Simulation summary

DFT-r2SCAN run on tetragonal La2Ir3AgGe4 in #115 finished: ⟨q_Bader⟩(La) = 1.62 e, ⟨q_Bader⟩(Ir) = -1.20 e, ⟨q_Bader⟩(Ag) = -0.20 e, ⟨q_Bader⟩(Ge) = 0.14 e
DFT-r2SCAN run on trigonal Rb2Ge4O7 in #164 finished: ⟨q_Bader⟩(Rb) = 0.87 e, ⟨q_Bader⟩(Ge) = 1.90 e, ⟨q_Bader⟩(O) = -1.33 e
DFT-r2SCAN run on hexagonal Hf4SnC2S in #187 finished: ⟨q_Bader⟩(Hf) = 1.74 e, ⟨q_Bader⟩(Sn) = -0.99 e, ⟨q_Bader⟩(C) = -2.28 e, ⟨q_Bader⟩(S) = -1.43 e
r2SCAN+rVV10 run on Sr2Ca3Sb3 in P63/mcm finished: ⟨q_Bader⟩(Sr) = 1.34 e, ⟨q_Bader⟩(Ca) = 1.29 e, ⟨q_Bader⟩(Sb) = -2.14 e
DFT-r2SCAN run on LaGa4 in Imma finished: ⟨q_Bader⟩(La) = 1.33 e, ⟨q_Bader⟩(Ga) = -0.33 e
DFT-r2SCAN run on tetragonal CrCo3Ni4 in #139 finished: ⟨q_Bader⟩(Cr) = 0.80 e, ⟨q_Bader⟩(Co) = 0.07 e, ⟨q_Bader⟩(Ni) = -0.25 e
r2SCAN+rVV10 run on orthorhombic Na2LiPbBr5 in #36 finished: ⟨q_Bader⟩(Na) = 0.89 e, ⟨q_Bader⟩(Li) = 0.89 e, ⟨q_Bader⟩(Pb) = 1.18 e, ⟨q_Bader⟩(Br) = -0.77 e
DFT-r2SCAN run on hexagonal Sr7H12At2 in #174 finished: ⟨q_Bader⟩(Sr) = 1.50 e, ⟨q_Bader⟩(H) = -0.75 e, ⟨q_Bader⟩(At) = -0.75 e
r2SCAN+rVV10 run on monoclinic (NH4)2Pd(C2O4)2·2H2O in #14 finished: ⟨q_Bader⟩(N) = -1.20 e, ⟨q_Bader⟩(H) = 0.54 e, ⟨q_Bader⟩(Pd) = 0.95 e, ⟨q_Bader⟩(C) = 1.73 e, ⟨q_Bader⟩(O) = -1.20 e
DFT-r2SCAN run on hexagonal NiTe finished: ⟨q_Bader⟩(Ni) = 0.13 e, ⟨q_Bader⟩(Te) = -0.13 e
DFT-r2SCAN run on LaScIn2 in P4/mmm finished: ⟨q_Bader⟩(La) = 1.11 e, ⟨q_Bader⟩(Sc) = 1.37 e, ⟨q_Bader⟩(In) = -1.24 e
DFT-r2SCAN run on HfZrP2 in P63mc finished: ⟨q_Bader⟩(Hf) = 1.78 e, ⟨q_Bader⟩(Zr) = 1.70 e, ⟨q_Bader⟩(P) = -1.74 e
r2SCAN+rVV10 run on Cs3TiS3 in P21/c finished: ⟨q_Bader⟩(Cs) = 0.78 e, ⟨q_Bader⟩(Ti) = 1.60 e, ⟨q_Bader⟩(S) = -1.32 e
DFT-r2SCAN run on MgZrIr2 in Fm-3m finished: ⟨q_Bader⟩(Mg) = 1.62 e, ⟨q_Bader⟩(Zr) = 1.80 e, ⟨q_Bader⟩(Ir) = -1.71 e
DFT-r2SCAN run on tetragonal Na4NpS5 in #87 finished: ⟨q_Bader⟩(Na) = 0.86 e, ⟨q_Bader⟩(Np) = 2.04 e, ⟨q_Bader⟩(S) = -1.10 e
DFT-r2SCAN run on Pd6AuSn2 in C2/m finished: ⟨q_Bader⟩(Pd) = -0.23 e, ⟨q_Bader⟩(Au) = -0.26 e, ⟨q_Bader⟩(Sn) = 0.83 e
r2SCAN+rVV10 run on rhombohedral PdPtBi6 in #148 finished: ⟨q_Bader⟩(Pd) = -0.54 e, ⟨q_Bader⟩(Pt) = -0.91 e, ⟨q_Bader⟩(Bi) = 0.24 e
DFT-r2SCAN run on orthorhombic Er2HfS5 in #62 finished: ⟨q_Bader⟩(Er) = 1.98 e, ⟨q_Bader⟩(Hf) = 2.25 e, ⟨q_Bader⟩(S) = -1.24 e
DFT-r2SCAN run on monoclinic CrNiRu3 in #11 finished: ⟨q_Bader⟩(Cr) = 0.86 e, ⟨q_Bader⟩(Ni) = -0.09 e, ⟨q_Bader⟩(Ru) = -0.26 e
DFT-r2SCAN run on triclinic Na2Pd3O7 in #2 finished: ⟨q_Bader⟩(Na) = 0.89 e, ⟨q_Bader⟩(Pd) = 1.48 e, ⟨q_Bader⟩(O) = -0.89 e
DFT-r2SCAN run on tetragonal Hf5Ga2Bi in #140 finished: ⟨q_Bader⟩(Hf) = 0.95 e, ⟨q_Bader⟩(Ga) = -1.56 e, ⟨q_Bader⟩(Bi) = -1.66 e
DFT-r2SCAN run on cubic LaMgAuGa in #216 finished: ⟨q_Bader⟩(La) = 1.40 e, ⟨q_Bader⟩(Mg) = 1.49 e, ⟨q_Bader⟩(Au) = -1.71 e, ⟨q_Bader⟩(Ga) = -1.18 e
DFT-r2SCAN run on monoclinic SnP7 in #14 finished: ⟨q_Bader⟩(Sn) = 0.81 e, ⟨q_Bader⟩(P) = -0.12 e
r2SCAN+rVV10 run on orthorhombic FeTe in #67 finished: ⟨q_Bader⟩(Fe) = 0.54 e, ⟨q_Bader⟩(Te) = -0.54 e